one fluorine atom introduced into the amorphous Ta50N32O18 structure, mean value for the set of cells by r²SCAN (remark: not checked against measurements; a site's energy may be too low, if the glass itself settled; a cell of the glass isn't fully settled; a most stable site has a host atom moved to another place, and a lower one may have been missed; a learned potential made the glass) => ΔE_ZPE for the solution energy at the most stable site from F2(g) 0.03 eV